DFT results

compound & space group & case & theory & result \\
\hline
In$_{3}$Co$_{2}$Zr$_{3}$ & P$\bar{6}$2m, no. 189 & - & DFT (r2SCAN) & lattice constant a 7.257 Å; lattice constant c 3.301 Å; density 8.118 g/cm³; mean distance to the nearest neighbour 2.767 Å \\
GaFe$_{5}$ & P4/mmm, no. 123 & - & DFT-PBEsol & formation energy -0.04 eV/atom \\
Al$_{3}$Fe$_{5}$ & Im$\bar{3}$m, no. 229 & - & PBEsol+DMFT & largest lasting moment of a d shell in the paramagnet 2.112 μB; largest instantaneous moment of a d shell 2.468 μB \\
chromium monosilicide & P2$_{1}$/c, no. 14 & - & MGGAC & density of states within about 0.2 eV of the Fermi level 0.585 states/eV per atom \\
Ga$_{2}$AlTi$_{6}$N$_{3}$ & C2/m, no. 12 & 33% unlike-species pairs, C2/m ordering & HSE12s & density of states within about 0.4 eV of the Fermi level 0.341 states/eV per atom \\
SnHg$_{2}$S$_{2}$Te & I4/mmm, no. 139 & 1.5 GPa & hybrid DFT (HSE06) & density of states within about 0.2 eV of the Fermi level 0.198 states/eV per atom \\
Tl$_{2}$PdIr$_{2}$FeTi$_{2}$ & P$\bar{4}$m2, no. 115 & - & hybrid DFT (HSE06) & lowest optical phonon at the zone centre (negative if imaginary) 74.90 cm⁻¹ \\
RbBiS2 & R-3m & - & PET-OMat-S (machine-learned potential) & shear modulus (Hill average) 21.40 GPa; Young's modulus (Hill average) 53.95 GPa; elastic constant C11 70.05 GPa; elastic constant C12 18.55 GPa; elastic constant C13 24.48 GPa; elastic constant C33 62.62 GPa \\
Co$_{2}$NpGe$_{2}$ & I4/mmm, no. 139 & - & DFT (LDA) & density of states within about 0.2 eV of the Fermi level 2.116 states/eV per atom; spin polarisation near the Fermi level 72.62 %; largest spin moment on one atom 3.281 μB \\
SnTiBa$_{2}$O$_{6}$ & Fm$\bar{3}$m, no. 225 & ε$_{biax}$ = -2.25% in the (001) plane & SevenNet-l3i5 (machine-learned potential) & energy relative to the unstrained cell 13.35 meV/atom; mean in-plane stress, positive in tension -7.157 GPa \\
Sc2TiO5 & Cmcm & - & SCAN & calculated smallest direct gap 3.726 eV \\
Sn$_{2}$GaAlPb$_{2}$H$_{2}$ & P3m1, no. 156 & - & DFT (r2SCAN) & density of states within about 0.4 eV of the Fermi level 0.196 states/eV per atom \\